Calculated properties

Formula; Space group; System; Theory; Remark; Result; experiment
Ti2PtNiGe2; Pm; neutral vacant platinum site (Va_Pt) (site 2 of 4), 48-atom supercell; HSE06; -; "calculated largest E_g near the Fermi energy 0.618 eV; calculated E_gap (HOMO-LUMO) 0.618 eV"; -
TaNbO5; Pm; -; HSE03; -; "calculated largest E_g near the Fermi energy 2.842 eV; calculated E_gap (HOMO-LUMO) 2.842 eV"; -
UCoO4; Imma; iron replacing cobalt (Fe_Co), substitution level 1/4; HISS; -; "calculated largest E_g near the Fermi energy 2.169 eV; calculated E_gap (HOMO-LUMO) 2.169 eV; total magnetic moment per cell 13 Bohr magnetons; highest spin moment of any atom 3.311 Bohr magnetons"; -
Li2SrSiO4; I-42m; neutral oxygen interstitial (O_i), 32-atom supercell; DD-r²SCANH; -; "calculated largest E_g near the Fermi energy 8.763 eV; calculated E_gap (HOMO-LUMO) 8.763 eV"; -
KLiCrO4; I-4; Ta substituting for Cr, 1 in 4; HISS; doubtful: the cell's symmetry or starting geometry may have kept it from a lower structure; "calculated largest E_g near the Fermi energy 4.197 eV; calculated E_gap (HOMO-LUMO) 0.000 eV; highest spin moment of any atom 0.266 Bohr magnetons"; -
Na2MgAlF7; Imma; neutral F vacancy (next to 1 Al), 44-atom cell; HSE06; -; "calculated largest E_g near the Fermi energy 6.473 eV; calculated E_gap (HOMO-LUMO) 1.578 eV; total magnetic moment per cell 1 Bohr magnetons; highest spin moment of any atom 0.046 Bohr magnetons"; -
ordered Ga0.25Al0.75As; R3m; neutral vacant arsenic site (Va_As) (site 8 of 8), 48-atom supercell; HSE06; doubtful: a hybrid seldom loses a moment, so this one has probably kept a false state from its start; "calculated largest E_g near the Fermi energy 0.693 eV; calculated E_gap (HOMO-LUMO) 0.000 eV; total magnetic moment per cell 0.000 Bohr magnetons; highest spin moment of any atom 0.069 Bohr magnetons"; undoped Ga0.25Al0.75As (alloy, F-43m): band gap = 2.0 eV (300 K, indirect, Schottky barrier photoresponse)
Cd4ZnS4Te; R3m; gold replacing cadmium (Au_Cd) (site 4 of 4), substitution level 1/16; HSE06; -; "calculated largest E_g near the Fermi energy 0.942 eV; calculated E_gap (HOMO-LUMO) 0.000 eV"; -